Computed values

At the DFT-r2SCAN level, hexagonal La3CoIn3Ge2 (P-62m) shows an electrons per atom (filled shells, La 5d) of 2.2, a band centre from the Fermi level (filled shells, La 5d) of -2.25 eV, an electrons per atom (filled shells, La 4f) of 0.2, a band centre from the Fermi level (filled shells, La 4f) of -1.61 eV, an electrons per atom (filled shells, Co 3d) of 7.8 and a band centre from the Fermi level (filled shells, Co 3d) of -1.85 eV.

At the DFT-r2SCAN level, Ce2Fe17C3 (R-3m) shows an electrons per atom (filled shells, C 2p) of 3.4 and a band centre from the Fermi level (filled shells, C 2p) of -4.22 eV.

At the r²SCAN+rVV10 level, Fr2SiAs2 (Ibam) shows an electrons per atom (filled shells, Si 3p) of 2.5, an electrons per atom (filled shells, As 4s) of 1.7, a band centre from the valence band top (filled shells, As 4s) of -10.11 eV, an electrons per atom (filled shells, As 4p) of 4.1 and a band centre from the valence band top (filled shells, As 4p) of -2.15 eV.

At the DFT-r2SCAN level, Sc6BiAs3P2 (C2/m) shows an electrons per atom (filled shells, Sc 3d) of 1.8, an electrons per atom (filled shells, Bi 6s) of 1.6, a band centre from the Fermi level (filled shells, Bi 6s) of -10.96 eV, an electrons per atom (filled shells, Bi 6p) of 3.8, a band centre from the Fermi level (filled shells, Bi 6p) of -2.33 eV and an electrons per atom (filled shells, As 4s) of 1.6.

According to DFT-r2SCAN, orthorhombic La2CuAg3 (Fmmm) has an electrons per atom (filled shells, La 5d) of 2.3, a band centre from the Fermi level (filled shells, La 5d) of -2.06 eV, an electrons per atom (filled shells, La 4f) of 0.1, a band centre from the Fermi level (filled shells, La 4f) of -1.84 eV, an electrons per atom (filled shells, Cu 3d) of 9.7 and a band centre from the Fermi level (filled shells, Cu 3d) of -2.74 eV.

According to r²SCAN+rVV10, triclinic RbAcSn2Br8 (P-1) has an electrons per atom (filled shells, Rb 4p) of 6.0, a band centre from the valence band top (filled shells, Rb 4p) of -9.63 eV, an electrons per atom (filled shells, Ac 6d) of 1.6, an electrons per atom (filled shells, Ac 5f) of 0.4, a band centre from the valence band top (filled shells, Ac 5f) of -1.59 eV and an electrons per atom (filled shells, Sn 5s) of 1.9.

At the r²SCAN+U level, tetragonal NiAlCrO4 (P41) shows an electrons per atom (filled shells, O 2p) of 5.1 and a band centre from the valence band top (filled shells, O 2p) of -3.65 eV.

At the DFT-r2SCAN level, rhombohedral Co2AuGe4 (R-3m) shows an electrons per atom (filled shells, Ge 4p) of 2.7 and a band centre from the Fermi level (filled shells, Ge 4p) of -4.05 eV.

According to DFT-r2SCAN, monoclinic Al2Ge2O7 (C2/c) has an electrons per atom (filled shells, Al 3p) of 0.7, a band centre from the valence band top (filled shells, Al 3p) of -3.62 eV, an electrons per atom (filled shells, Ge 4s) of 0.5, a band centre from the valence band top (filled shells, Ge 4s) of -7.51 eV, an electrons per atom (filled shells, Ge 4p) of 1.0 and a band centre from the valence band top (filled shells, Ge 4p) of -4.21 eV.

At the r²SCAN+U level, monoclinic Na2Ni2FeO6 (C2/m) shows an electrons per atom (filled shells, Ni 3d) of 8.1, a band centre from the valence band top (filled shells, Ni 3d) of -3.48 eV, an electrons per atom (filled shells, Fe 3d) of 5.6, a band centre from the valence band top (filled shells, Fe 3d) of -5.77 eV, an electrons per atom (filled shells, O 2p) of 5.0 and a band centre from the valence band top (filled shells, O 2p) of -3.09 eV.

According to DFT-r2SCAN, tetragonal Zr3Pd2 (P4/mbm) has an electrons per atom (filled shells, Zr 4d) of 3.0, a band centre from the Fermi level (filled shells, Zr 4d) of -1.86 eV, an electrons per atom (filled shells, Pd 4d) of 9.1 and a band centre from the Fermi level (filled shells, Pd 4d) of -3.95 eV.

According to DFT-r2SCAN, TlAlP2O7 (P21/c) has an electrons per atom (filled shells, Tl 6s) of 1.9, a band centre from the valence band top (filled shells, Tl 6s) of -1.91 eV, an electrons per atom (filled shells, Tl 6p) of 0.4, a band centre from the valence band top (filled shells, Tl 6p) of -2.86 eV, an electrons per atom (filled shells, Al 3p) of 0.8 and a band centre from the valence band top (filled shells, Al 3p) of -5.64 eV.

According to r²SCAN+rVV10, monoclinic AgZnGaTe3 (Cm) has an electrons per atom (filled shells, Ga 4p) of 1.9, an electrons per atom (filled shells, Te 5s) of 1.8, a band centre from the valence band top (filled shells, Te 5s) of -11.70 eV, an electrons per atom (filled shells, Te 5p) of 4.6 and a band centre from the valence band top (filled shells, Te 5p) of -3.05 eV.

At the DFT-r2SCAN level, orthorhombic MnSnSb (Fmmm) shows an electrons per atom (filled shells, Sb 5s) of 1.8, a band centre from the Fermi level (filled shells, Sb 5s) of -9.32 eV, an electrons per atom (filled shells, Sb 5p) of 3.4 and a band centre from the Fermi level (filled shells, Sb 5p) of -3.40 eV.

At the r²SCAN+U level, cubic Tl2CdNiF6 (Fm-3m) shows an electrons per atom (filled shells, Ni 3d) of 8.1, a band centre from the valence band top (filled shells, Ni 3d) of -1.76 eV, an electrons per atom (filled shells, F 2p) of 5.7 and a band centre from the valence band top (filled shells, F 2p) of -2.76 eV.

At the DFT-r2SCAN level, Ti4Nb2In3C3 (C2/c) shows an electrons per atom (filled shells, In 5p) of 2.3, a band centre from the Fermi level (filled shells, In 5p) of -3.06 eV, an electrons per atom (filled shells, C 2p) of 3.3 and a band centre from the Fermi level (filled shells, C 2p) of -4.06 eV.